Computed values

formula	case	functional	remark	result
amorphous SiOC (9 at.% C, no H, modeled as Si42C10O64)	reaction Si-C + H2S → Si-SH + H-C of one molecule with one Si-C bond, at one bond of length 1.94 Å chosen for a low saddle-point energy, nearest neighbours 3 O and 1 C for the attacked Si and 4 Si for the leaving C (at 106°, 110° and 114° relative to the bond)	r²SCAN+rVV10	the glass is a bond-switching model	change in zero-point energy on forming the prereaction complex from the gas-phase molecule and the empty glass 0.04 eV; zero-point vibrational energy (ZPVE) correction to the saddle-point energy relative to the free molecule and the gas-free glass 0.07 eV; change in zero-point energy on reaction (from the free molecule and the empty glass) 0.18 eV
amorphous Si36O75H6 cell representing SiO2 with one OH per six silicon atoms	reaction Si-O + H2S → Si-SH + H-O of one molecule with one Si-O bond, for one representative 1.61 Å Si–O bond, attacked Si coordinated by 4 O, leaving O by 2 Si, Si–O–Si angle 156°	r²SCAN+rVV10	the glass is a bond-switching model	change in zero-point energy on forming the prereaction complex from the gas-phase molecule and the empty glass 0.10 eV; zero-point vibrational energy (ZPVE) correction to the saddle-point energy relative to the free molecule and the gas-free glass 0.00 eV; change in zero-point energy on reaction (from the free molecule and the empty glass) 0.13 eV
amorphous Hf2Si2O5N2	reaction Hf-O + NH3 → Hf-NH2 + H-O of one molecule with one Hf-O bond, at one 2.02 Å bond picked for a low transition state, with the attacked Hf bonded to 6 O, and the leaving O to 2 Hf at an angle of 104° to the bond	r²SCAN+rVV10	a learned potential made the glass; other bonds change too; includes a lasting rearrangement of the glass	change in zero-point energy on forming the prereaction complex from the gas-phase molecule and the empty glass 0.13 eV; change in zero-point energy on reaction (from the free molecule and the empty glass) 0.10 eV
amorphous GeSe	reaction Ge-Ge + H2 → Ge-H + H-Ge of one molecule with one Ge-Ge bond, at one 2.55 Å bond picked as typical, with the attacked Ge bonded to 2 Se and 2 Ge, and the leaving Ge to 3 Se and 1 Ge at angles of 105°, 115° and 132° to the bond	r²SCAN+rVV10	a learned potential made the glass; includes a lasting rearrangement of the glass	change in zero-point energy on forming the prereaction complex from the gas-phase molecule and the empty glass 0.13 eV; change in zero-point energy on reaction (from the free molecule and the empty glass) 0.14 eV
OSG (SiCOH) with one methyl group per three Si atoms (modeled as Si30C10O55H30)	reaction Si-CH3 + CH3OH → Si-OCH3 + CH4 of one molecule with one Si-CH3 bond, one 1.83 Å bond taken as representative, with the attacked Si bonded to O at 1.61, 1.62, 1.64 Å and C at 1.83 Å and the leaving C bonded to 3 H and 1 Si at 110°, 111° and 112° to the bond	r²SCAN+rVV10	the glass is a bond-switching model	change in zero-point energy on forming the prereaction complex from the gas-phase molecule and the empty glass 0.09 eV; zero-point vibrational energy (ZPVE) correction to the saddle-point energy relative to the free molecule and the gas-free glass -0.06 eV; zero-point energy correction to the energy of reaction (from the gas-phase molecule and the empty glass, with the by-product released as free gas) -0.01 eV
TeO2 (amorphous)	reaction Te-O + NH3 → Te-NH2 + H-O of one molecule with one Te-O bond, one bond chosen for product stability, 2.12 Å long, coordination 4 O at the attacked Te and 2 Te at the leaving O, angle at that O 141°	r²SCAN+rVV10	a learned potential made the glass; other bonds change too	change in zero-point energy on forming the prereaction complex from the gas-phase molecule and the empty glass 0.16 eV; change in zero-point energy on reaction (from the free molecule and the empty glass) 0.11 eV
amorphous Si2N2O	reaction Si-O + CH3OH → Si-OCH3 + H-O of one molecule with one Si-O bond, at one 1.64 Å bond picked as typical, with the attacked Si bonded to 1 O and 3 N, and the leaving O to 2 Si at an angle of 114° to the bond	r²SCAN+rVV10	a learned potential made the glass; other bonds change too	change in zero-point energy on forming the prereaction complex from the gas-phase molecule and the empty glass 0.17 eV
ZnSnO3 (amorphous)	reaction Zn-O + H2O → Zn-OH + H-O of one molecule with one Zn-O bond, at one representative 1.99 Å Zn–O bond, attacked Zn coordinated by 4 O, leaving O by 4 Zn at 90°, 109° and 113° to that bond	r²SCAN+rVV10	a learned potential made the glass; other bonds change too; the energy may include a settling of the glass	change in zero-point energy on forming the prereaction complex from the gas-phase molecule and the empty glass 0.12 eV